Calculated properties

r²SCAN run on MgScPt (P31m), gold on the platinum site (next to 6 Mg and 3 Sc), 1 out of 18 finished: lattice parameter along the a axis = 7.085 Å, c-axis lattice parameter = 3.921 Å, average distance from the impurity site to the 9 nearest atoms = 2.775 Å, change in cell volume per atom = 0.330 %